Calculated properties

crystal; space group; case; functional; result
Hf₂O₅Sr; P2₁, no. 4; -; r2SCAN meta-GGA; "theoretical density 7.91 g cm⁻³; E_compound − E_competing phases 40 meV/atom; cohesive energy per atom 7.26 eV per atom"
Sr3SnS5; Pbcn; no spin; r2SCAN meta-GGA; "theoretical density 3.72 g cm⁻³; cohesive energy per atom 4.35 eV per atom"